First-principles data

At the HSE level, Ag replacing Ga (Ag_Ga) in GaN (charge 0, spin 1, about Cs symmetry, nucleus: Ga with 4 N at 1.92 to 1.95 Å, 3.85 Å from the atom with the most spin, mean of 2 alike) shows a nuclear quadrupole coupling constant (NQCC) of gallium-69 of -8.22 MHz, a quadrupole asymmetry parameter of 0.38, a N↑ − N↓ in the atom's Voronoi cell of 0.004 electrons, a Ns↑ − Ns↓ in the atom's PAW sphere of -0.001 electrons and a d contribution to the site's PAW-sphere spin magnetisation of 0.005 electrons. According to r²SCAN on HSE06 geometries, a Mg–S defect pair (Mg_Ga–S_O) in beta-Ga2O3 (C2/m) (charge 0, spin 1/2, on the O site with 3 Ga at a mean 1.91 Å and the Ga site with 6 O at a mean 2.00 Å, about C1 symmetry, nucleus: Ga with 4 O at 1.82 to 1.88 Å, 2.89 Å from the atom with the most spin) (remark: this charge is never the stable one) has a nuclear quadrupole coupling constant (NQCC) of gallium-69 of 17.1 MHz and a N↑ − N↓ in the atom's Voronoi cell of -0.004 electrons.